{"formula": "Si(111), with one H on each top Si atom", "case": "etch step (*Si)SiBr3 + HCl(g) → *SiH + SiBr3Cl(g) (HCl breaking the last Si-Si back bond), 1.15 nm² cell", "xc": "HSE06-D3(BJ)//r²SCAN+rVV10", "remark": "its k-points omit Γ, so the gap may be too wide", "lowest unoccupied orbital energy ε_LUMO of the slab relative to E_vac (post-step, any volatile product removed) [eV]": -3.42}
{"formula": "α-cristobalite SiO₂(101) at a hydroxyl coverage of 4.9 nm⁻² (one OH per silanol Si)", "case": "reaction O-WF5* + H → O-WF4* + HF (ligand's removal by a hydrogen atom; following O-H* + WF6 → O-WF5* + HF; the grafted W is bonded to one O of the surface), periodic cell with a 1.63 nm² cross section", "xc": "HSE06-D3(BJ)//r²SCAN+rVV10", "lowest unoccupied eigenvalue of the final-state slab (E_vac = 0, any gas-phase product removed) [eV]": -4.06}
{"formula": "hydrogen-passivated Ge(100)-2×1 surface with one hydrogen atom on each dimer atom", "case": "etch step (*Ge)2(*GeH)GeH + H2O(g) + NH3(g) → (*Ge)2(*GeH)Ge(OH) + H2(g) + NH3(g) (H2O replacing H, with NH3 as the proton's relay), periodic slab with a lateral area of 1.28 nm²", "xc": "HSE06-D3(BJ)//r²SCAN+rVV10", "remark": "its k-points omit Γ, so the gap may be too wide", "lowest unoccupied orbital energy ε_LUMO of the slab relative to E_vac (post-step, any volatile product removed) [eV]": -3.40}
{"formula": "β-Si₃N₄(0001) surface with 6.0 NH₂/nm² and 6.0 NH/nm²", "case": "reaction N-H* + SiH3(NiPr2) → N-SiH2(NiPr2)* + H2 (first ligand exchange), periodic cell with a 1.50 nm² cross section", "xc": "HSE06-D3(BJ)//r²SCAN+rVV10", "lowest unoccupied eigenvalue of the final-state slab (E_vac = 0, any gas-phase product removed) [eV]": -0.77}